Q: What does r2SCAN meta-GGA give for Ba<sub>5</sub>Ta<sub>2</sub>O<sub>9</sub>Cl<sub>2</sub> (#194)?
A: The density ρ is 5.45 g/cm³ and the cohesive energy E<sub>c</sub> is 6.22 eV per atom.

Q: What does r2SCAN meta-GGA give for Ca3UO6 (R3)?
A: The E<sub>form</sub> is -3.38 eV per atom.
In the lab, Ca3UO6 (phase not stated) shows a formation enthalpy of -3305.4 kJ/mol (298.15 K, solution calorimetry).

Q: What does r2SCAN meta-GGA give for CuMo<sub>2</sub>O<sub>7</sub> (#15) (remark: the magnetic order is undecided)?
A: The net spin moment is 0.00 μB/atom.

Q: What does r2SCAN+rVV10 give for Cs<sub>3</sub>Ag<sub>3</sub>F<sub>13</sub> (#2)?
A: The mean atomic volume is 18.0 Å3/atom.

Q: What does r2SCAN+rVV10 give for CsNaBiSb (#19)?
A: The mean atomic volume is 41.3 Å3/atom.

Task: estimate the r2SCAN+rVV10 result for RbVO<sub>2</sub>F (#25).
Answer: computed smallest direct gap 1.02 eV

Task: estimate the r2SCAN meta-GGA result for Mg<sub>3</sub>B<sub>2</sub>N<sub>4</sub> (#134).
Answer: net spin moment 0.00 μB/atom

Q: What does PBEsol+U+V (U and V by linear response) give for Cs<sub>7</sub>Fe<sub>2</sub>F<sub>11</sub> (#65) (element: Fe)?
A: The maximum atomic moment m<sub>max</sub> within PBEsol+U+V is 3.45 μ_B.

Task: estimate the r2SCAN+U result for Gd2MgMnO6 (R-3).
Answer: computed smallest direct gap 3.32 eV

Task: estimate the HSE06 hybrid DFT result for Li<sub>6</sub>AsF<sub>3</sub> (#63).
Answer: computed VBM–CBM gap 2.94 eV

Task: estimate the PBEsol+DMFT at 600 K, paramagnetic result for TiFe<sub>2</sub>Zn (#225) (kelvin: 600).
Answer: DMFT bandgap E<sub>g</sub> in the PM phase 0.0 eV, mass renormalisation factor within DMFT 1.9, DMFT Sommerfeld coefficient per mole of formula units 44.9 mJ/(mol K²), largest long-lived local moment along one axis in paramagnetic DMFT 0.9 μ_B and largest single-axis instantaneous local moment from dynamical mean-field theory 1.90 μ_B

Q: What does r2SCAN meta-GGA give for Th<sub>3</sub>Pd<sub>5</sub> (#189)?
A: The E<sub>form</sub> is -0.89 eV per atom.